DFT results

According to AM05, a (11-20) slab of rhombohedral aluminium oxide (Al2O3) [No. 160] (7.5 Å thick) has an electron affinity χ of 3.49 eV. Measurements on Al2O3 (phase not stated) find an electron affinity of 1.92 eV.

At the optB88-vdW level, an ultrathin sheet of orthorhombic silver(I) nitrite (AgNO2) [No. 44] (1 ML) shows an electron affinity χ of 5.39 eV.

At the HSE06@PBE level, an ultrathin sheet of monoclinic germanium monophosphide (GeP) [No. 12] (2-layer-thick film) shows an electron affinity χ of 3.89 eV.

According to GGA-PBEsol, the (11-20) surface of TlBiS2 [R-3m] (4.1 Å film) has an electron affinity χ of 3.14 eV.

According to LDA, the (100) surface of GeSiO4 [P21] (4.3 Å film) has an electron affinity χ of 4.40 eV.

At the SCAN level, a (11-20) slab of trigonal GaAl2Sb3 [No. 156] (6.5 Å thick) shows an electron affinity χ of 4.82 eV.

According to GGA-PBEsol, an ultrathin sheet of WSSe (remark: doubtful) has an electron affinity χ of 3.91 eV.

At the GGA-PBE level, an ultrathin sheet of monoclinic zirconium triselenide (ZrSe3) [No. 11] (1 ML) shows an electron affinity χ of 4.95 eV.